Computed values

Calculations on Sb at the Te position (SbTe) (site 2 of 4) in Cd₅Se₂Te₄Zn in P3m1 (1 of 16 replaced) with DFT-PBEsol (remark: doubtful: the moment doesn't fit the electron count, so bands are partly filled on this k-mesh) yield a net magnetic moment of the simulation cell (spin only) of 0.556 μB and a largest atomic spin magnetic moment of 0.116 μB.

With DFT-r2SCAN, we obtain for P at the S position (PS) (site 5 of 7) in Cd₅S₇SeZn₃ in P3m1 (1 of 21 replaced) (remark: doubtful: the moment doesn't fit the electron count, so bands are partly filled on this k-mesh) a net magnetic moment of the simulation cell (spin only) of 0.510 μB and a largest atomic spin magnetic moment of 0.124 μB.

With r²SCAN+D3(BJ), we obtain for Hg at the Tl position (HgTl) in O₂SrTl₂ in R-3m (1 of 14 replaced) a net magnetic moment of the simulation cell (spin only) of 1 μB and a largest atomic spin magnetic moment of 0.186 μB.

Calculations on Ir at the Si position (IrSi) in alpha-cristobalite silicon(IV) oxide (1 of 8 replaced) with PBEsol+SOC (remark: doubtful: the moment doesn't fit the electron count, so bands are partly filled on this k-mesh) yield a net magnetic moment of the simulation cell (spin only) of 2.75 μB, a largest atomic spin magnetic moment of 1.611 μB and a maximum absolute site-resolved orbital moment m_orb of 0.373 μB.

With rSCAN, we obtain for Br substituting for I in Cr2Se2ClI in Pmm2 (1 in 4) a net magnetic moment of the simulation cell (spin only) of 24 μB and a largest atomic spin magnetic moment of 3.143 μB.

Calculations on Rh at the Ta position (RhTa) in fergusonite gadolinium orthotantalate in C2/c (1 of 4 replaced) with DFT-r2SCAN yield a net magnetic moment of the simulation cell (spin only) of 30 μB and a largest atomic spin magnetic moment of 6.763 μB.

With r²SCAN+D3(BJ), we obtain for the neutral Ga vacancy (VGa) (site 1 of 4) in AlGa₂N₃ in Pm (periodic cell with 48 atoms) a net magnetic moment of the simulation cell (spin only) of 3 μB and a largest atomic spin magnetic moment of 0.608 μB.

With DFT-PBEsol, we obtain for F at the O position (FO) (site 2 of 2) in a sheet of Br₂CoO₃Sb₂ (1 of 12 replaced) (remark: not the ground state) a net magnetic moment of the simulation cell (spin only) of 11 μB and a largest atomic spin magnetic moment of 2.315 μB.

With DFT-HSE06, we obtain for Ag at the Mg position (AgMg) in Cd₃MgS₂Se₂ in R3m (1 of 4 replaced) (remark: doubtful) a net magnetic moment of the simulation cell (spin only) of 1 μB.

With DFT-PBEsol, we obtain for a neutral C vacancy (3-fold site) in K3CuC4N4 in R3c (48-atom cell) a net magnetic moment of the simulation cell (spin only) of 2 μB and a largest atomic spin magnetic moment of 1.141 μB.

With DFT-r2SCAN, we obtain for Cd at the Al position (CdAl) in AlB₂LuO₆ in R-3 (1 of 4 replaced) a net magnetic moment of the simulation cell (spin only) of 1 μB and a largest atomic spin magnetic moment of 0.094 μB.

Calculations on Cd at the Zn position (CdZn) in Bi₂MnO₆Zn in R3 (1 of 4 replaced) with DFT-r2SCAN yield a net magnetic moment of the simulation cell (spin only) of 12 μB and a largest atomic spin magnetic moment of 2.622 μB.

With N12, we obtain for B at the Si position (BSi) in ZrSiO₄ (zirconium(IV) silicate) in I4₁/amd (1 of 8 replaced) a net magnetic moment of the simulation cell (spin only) of 1 μB and a largest atomic spin magnetic moment of 0.194 μB.

With TM, we obtain for W at the Y position (WY) (site 2 of 2) in cubic yttrium sesquioxide (1 of 16 replaced) a net magnetic moment of the simulation cell (spin only) of 3 μB.

Calculations on Re at the Cu position (ReCu) in 3R-copper aluminum dioxide (1 of 16 replaced) with DFT-r2SCAN yield a net magnetic moment of the simulation cell (spin only) of 4 μB.

Calculations on Sb substituting for Se in a sheet of Ga4TeSeS2 (1 in 4) with MS1 yield a net magnetic moment of the simulation cell (spin only) of 1 μB and a largest atomic spin magnetic moment of 0.188 μB.

Calculations on Co substituting for Mg in MgC2 in P42/mnm (1 in 16) with DFT-r2SCAN yield a net magnetic moment of the simulation cell (spin only) of 1 μB and a largest atomic spin magnetic moment of 1.036 μB.

With DFT-PBEsol, we obtain for Ni at the Rh position (NiRh) in InO₆RhSr₃ in R-3c (1 of 4 replaced) a net magnetic moment of the simulation cell (spin only) of 1 μB and a largest atomic spin magnetic moment of 0.758 μB.

With DFT-PBEsol, we obtain for Nb at the Zr position (NbZr) in Ba₂O₆TiZr in Fm-3m (1 of 4 replaced) (remark: doubtful) a net magnetic moment of the simulation cell (spin only) of 0.329 μB and a largest atomic spin magnetic moment of 0.089 μB.

Calculations on a neutral Li vacancy in a sheet of LiSnBr3 (20-atom cell) with TASK yield a net magnetic moment of the simulation cell (spin only) of 1 μB and a largest atomic spin magnetic moment of 0.239 μB.

With DFT-PBEsol, we obtain for Zr at the Ta position (ZrTa) in Li₂NbO₆Ta in R3 (1 of 4 replaced) a net magnetic moment of the simulation cell (spin only) of 1 μB and a largest atomic spin magnetic moment of 0.087 μB.

With DFT-r2SCAN, we obtain for O at the F position (OF) (site 1 of 2) in trirutile-type lithium hexafluorotitanate (4.17% O-doped) a net magnetic moment of the simulation cell (spin only) of 1 μB and a largest atomic spin magnetic moment of 0.747 μB.

Calculations on the neutral N vacancy (VN) (next to 2 Al and 2 Ga) in ordered Ga₀.₂₅Al₀.₇₅N in P-4m2 (periodic cell with 32 atoms) with TM (remark: doubtful) yield a net magnetic moment of the simulation cell (spin only) of 0.001 μB and a largest atomic spin magnetic moment of 0.000 μB.

With r²SCAN+rVV10, we obtain for Rh at the Ge position (RhGe) (site 2 of 2) in GeSe₂ (germanium(IV) selenide) in Fdd2 (1 of 12 replaced) a net magnetic moment of the simulation cell (spin only) of 1 μB and a largest atomic spin magnetic moment of 0.412 μB.

Calculations on a neutral F vacancy in InCdGaF6 in P312 (27-atom cell) with DFT-r2SCAN yield a net magnetic moment of the simulation cell (spin only) of 1 μB and a largest atomic spin magnetic moment of 0.120 μB.

With r²SCAN+rVV10, we obtain for W at the Bi position (WBi) in Bi₂GeTe₄ in R-3m (1 of 8 replaced) a net magnetic moment of the simulation cell (spin only) of 3 μB and a largest atomic spin magnetic moment of 2.107 μB.

With DFT-HSE06, we obtain for Zn substituting for Fe in NbFe2 in Fd-3m (1 in 16) (remark: doubtful) a net magnetic moment of the simulation cell (spin only) of 33.5 μB.

Calculations on a neutral In-on-P antisite defect (InP) (site 1 of 4) in ordered In₀.₂₅Al₀.₇₅P in Pm (periodic cell with 32 atoms) with DFT-r2SCAN yield a net magnetic moment of the simulation cell (spin only) of 2 μB and a largest atomic spin magnetic moment of 0.247 μB.

With GAM, we obtain for a substitutional Ti impurity (TiFe) in ε-elemental iron (1 of 36 replaced) (remark: doubtful: the cells may be in different spin or electronic states, so their differences needn't come from the stated change) a net magnetic moment of the simulation cell (spin only) of 88.06 μB.

With rev-vdW-DF2, we obtain for Re substituting for Ti in 1T-TiSe2 in P-3m1 (11.1% Re) (remark: doubtful) a net magnetic moment of the simulation cell (spin only) of 0.008 μB and a largest atomic spin magnetic moment of 0.005 μB.

With DFT-PBEsol, we obtain for Mg substituting for Bi (site 1 of 2) in Sr2Bi2O5 in P21/m (1 in 8) a net magnetic moment of the simulation cell (spin only) of 0.997 μB and a largest atomic spin magnetic moment of 0.189 μB.

Calculations on Sb at the Si position (SbSi) in Ba₂SiS₄ (barium orthothiosilicate) in Ama2 (1 of 4 replaced) with DFT-r2SCAN yield a net magnetic moment of the simulation cell (spin only) of 1 μB and a largest atomic spin magnetic moment of 0.249 μB.